According to HSE06, a neutral niobium vacancy (V_Nb) (8-fold site) in Nb6WZn (space group I4/mmm) (supercell size: 32 atoms, reference: pure elements) (remark: doubtful: it includes the strain energy of another functional's geometry) has an energy of formation of 3.0 eV. According to r2SCAN+SOC, a neutral La-on-Ba antisite in BaLa3Ag4 (space group P4/mmm) (32-atom cell, from the pure elements) has an energy of formation of -0.3 eV. According to PBEsol, a neutral gold vacancy (V_Au) in CsRbAuP (space group Amm2) (supercell size: 32 atoms, reference: pure elements) has an energy of formation of 1.8 eV. At the HSE06 level, a neutral mercury vacancy (V_Hg) in BeHg3Te4 (space group P-43m) (supercell size: 32 atoms, reference: pure elements) (remark: doubtful: it includes the strain energy of another functional's geometry) shows an energy of formation of 2.2 eV. According to optB88-vdW, a neutral sulfur vacancy (V_S) (site 3 of 4) in PbSnS2 (space group C2/m) (supercell size: 48 atoms, reference: pure elements) (remark: doubtful: it includes the strain energy of another functional's geometry) has an energy of formation of 2.5 eV. According to r2SCAN, a neutral C interstitial in MgSc2CSb (space group P4/mmm) (30-atom cell, from the pure elements) has an energy of formation of 0.9 eV. At the r2SCAN+D3(BJ) level, a neutral silver vacancy (V_Ag) (site 1 of 2) in Y4Ag3Ga (space group R-3m) (supercell size: 32 atoms, reference: pure elements) shows an energy of formation of 1.5 eV. At the BLYP level, a neutral tin vacancy (V_Sn) (site 2 of 6) in ordered Sn0.6Ge0.3Si0.1 (space group Cm) (supercell size: 30 atoms, reference: pure elements) (remark: doubtful: it includes the strain energy of another functional's geometry) shows an energy of formation of -0.2 eV. According to PET-OMat-S (machine-learned potential), a neutral nickel vacancy (V_Ni) (site 4 of 4) in Sc3Ni7P4 (space group C2/m) (supercell size: 28 atoms, reference: pure elements) has an energy of formation of 1.3 eV. According to optB88-vdW, a neutral silicon vacancy (V_Si) in CaPd2GeSi (space group P4/nmm) (supercell size: 40 atoms, reference: pure elements) (remark: doubtful: it includes the strain energy of another functional's geometry) has an energy of formation of 1.7 eV. At the PBEsol level, a neutral aluminum vacancy (V_Al) in Sc6Al2CN (space group Fm-3m) (supercell size: 40 atoms, reference: pure elements) shows an energy of formation of 4.0 eV. According to SevenNet-l3i5 (machine-learned potential), a neutral Cu vacancy in Ba2CuAuO4 (space group P4/mmm) (32-atom cell, from the pure elements) has an energy of formation of 1.8 eV. According to optB88-vdW, a neutral H interstitial in Be12Au (space group I4/mmm) (52-atom cell, Au-rich) (remark: doubtful: it includes the strain energy of another functional's geometry) has an energy of formation of 1.2 eV. At the SOGGA11 level, a neutral gallium vacancy (V_Ga) (site 2 of 3) in La2PdNi3Ga4 (space group P-4m2) (supercell size: 30 atoms, reference: pure elements) (remark: doubtful: it includes the strain energy of another functional's geometry) shows an energy of formation of 1.7 eV. According to PBEsol, a neutral Cu vacancy (2-fold site) in Cu4In3AlO8 (space group C2/m) (32-atom cell, from the pure elements) has an energy of formation of 1.1 eV. According to HSE06, a neutral lithium self-interstitial (Li_i) in Li2PbF6 (space group R3) (supercell size: 36 atoms, reference: pure elements) has an energy of formation of -3.7 eV. According to SOGGA, a neutral Nb vacancy in ZnNbF6 (space group R-3) (32-atom cell, from the pure elements) (remark: doubtful: it includes the strain energy of another functional's geometry) has an energy of formation of 6.6 eV. At the MACE-MPA-0 (machine-learned potential) level, a neutral S vacancy (site 3 of 8) in SnZrNb2S8 (space group P3m1) (48-atom cell, from the pure elements) (remark: doubtful: it includes the strain energy of another functional's geometry) shows an energy of formation of 2.6 eV. According to r2SCAN, a neutral Hg-on-Cd antisite (site 4 of 5) in Cd5Hg2ZnS8 (space group P1) (32-atom cell, from the pure elements) has an energy of formation of 1.2 eV. According to optPBE-vdW, neutral antisite tin on the gold sublattice (Sn_Au) (4-fold site) in Ba2Au3Zn4Sn (space group C222) (supercell size: 30 atoms, reference: pure elements) (remark: doubtful: it includes the strain energy of another functional's geometry) has an energy of formation of 0.4 eV. According to r2SCAN, a neutral Pb-on-Ge antisite (site 2 of 3) in PbGe4O9 (space group C2) (28-atom cell, from the pure elements) (remark: doubtful) has an energy of formation of 3.4 eV. At the rVV10 level, a neutral hafnium vacancy (V_Hf) (site 4 of 4) in Hf4PtSe6Te4 (space group P3m1) (supercell size: 45 atoms, reference: pure elements) (remark: doubtful) shows an energy of formation of 4.0 eV. According to PBEsol, neutral antisite tantalum on the copper sublattice (Ta_Cu) in TaPt9Cu2 (space group P4/mmm) (supercell size: 24 atoms, reference: pure elements) has an energy of formation of -2.9 eV. At the PBEsol level, a neutral palladium vacancy (V_Pd) (site 1 of 2) in Pd3Au12In (space group P4/mmm) (supercell size: 32 atoms, reference: pure elements) shows an energy of formation of 0.9 eV. According to r2SCAN+rVV10, a neutral N vacancy in MgHf4InN2 (space group P-6m2) (32-atom cell, from the pure elements) (remark: doubtful: it includes the strain energy of another functional's geometry) has an energy of formation of 4.7 eV. At the r2SCAN level, a neutral yttrium vacancy (V_Y) in Y2Pd6B (space group P4/mmm) (supercell size: 36 atoms, reference: pure elements) shows an energy of formation of 3.2 eV. At the rSCAN level, a neutral tin vacancy (V_Sn) (site 4 of 4) in ordered Sn0.25Ge0.6875Si0.0625 (space group P3m1) (supercell size: 48 atoms, reference: pure elements) (remark: doubtful: it includes the strain energy of another functional's geometry) shows an energy of formation of -0.3 eV. At the PBEsol level, a neutral H interstitial in ZrIn3 (space group I4/mmm) (36-atom cell, In-rich) shows an energy of formation of 0.2 eV. According to PBEsol, a neutral gallium vacancy (V_Ga) (site 4 of 5) in Ga5AlAs3Sb3 (space group Cm) (supercell size: 36 atoms, reference: pure elements) has an energy of formation of 2.6 eV. According to SCAN+rVV10, a neutral nitrogen vacancy (V_N) in OsCd2C6N6 (space group P-31m) (supercell size: 30 atoms, reference: pure elements) (remark: doubtful: it includes the strain energy of another functional's geometry) has an energy of formation of 4.7 eV. At the PBEsol level, a neutral hafnium vacancy (V_Hf) in HfZrCSb (space group P-3m1) (supercell size: 32 atoms, reference: pure elements) shows an energy of formation of 3.9 eV. According to r2SCAN, a neutral iron vacancy (V_Fe) (site 1 of 3) in Fe6CoGe (space group P4/mmm) (supercell size: 32 atoms, reference: pure elements) has an energy of formation of 1.4 eV.